First-principles data

We ran r²SCAN+D3(BJ)-ATM on InCu2 in R3m, no. 160 and found that its volume is 15 Å^3/atom.

When ScLiCl4 in P2/m, no. 10 is calculated with PET-OMAD-S+D3(BJ) (machine-learned potential), the Hill-averaged shear modulus GH is 12.71 GPa, the E_Hill is 32.00 GPa and the Poisson's ratio (Voigt–Reuss–Hill average) is 0.259.

We ran HSE12 on PbPt10Ge in P-1, no. 2 and found that its volume is 16 Å^3/atom.

When InGaSTe in P-3m1 (-1% biaxial strain in the (0001) plane) is calculated with PBEsol+D3, the E(ε) − E(0) is 1.621 meV per atom and the direction-averaged in-plane stress σip (positive for tension) is -0.867 GPa.

We ran DFT (PBEsol) on BiRbTe2 in R-3m, no. 166 and found that its Debye temperature ΘD from the average sound velocity is 155.7 K.

When Be4Te3Se in Amm2, no. 38 ((010)-plane biaxial strain: +3%, cell clamped out of plane) is calculated with DFT (PBEsol), the E(ε) − E(0) is 15.93 meV per atom and the direction-averaged in-plane stress σip (positive for tension) is 3.691 GPa.

We ran DFT (PBEsol) on In2MgSiO6 in R-3, no. 148 and found that its calculated electronic band gap is 2.2 eV.

We ran DFT (r2SCAN) on NbAlO4 in I-4m2, no. 119 ((001)-plane biaxial strain: -1%) and found that its length of lattice vector a is 3.765 angstrom, its c-axis length is 9.572 angstrom, its crystal density is 4.501 g cm⁻³, its ⟨dNN⟩ is 1.921 angstrom, its shortest Al nearest-neighbour distance is 1.913 angstrom and its longest Al–X distance (X = first-shell neighbor) is 1.922 angstrom.

We ran DFT (r2SCAN) on YLi3As2 in P-3m1, no. 164 and found that its volume is 17 Å^3/atom.

When Ni2NbHf3 in Fmm2, no. 42 is calculated with OFR2, the enthalpy of formation is -0.3 eV atom⁻¹.

When YPt2NiB in P4/mmm is calculated with DFT (PBEsol) (remark: doubtful: the cell is unstable against strain in DFT), the elastic constant C11 is 299.6 GPa, the elastic constant C12 is 139.7 GPa, the elastic constant C13 is 125.5 GPa, the elastic constant C33 is 268.4 GPa and the elastic constant C44 is 9.57 GPa.

We ran DFT (PBEsol) on Hf3NbBi2P2 in P3m1 (on the lattice of Hf3ZrBi2P2) and found that its wavenumber of the lowest-lying optical phonon at the Brillouin zone centre (negative if imaginary) is 67.25 1/cm.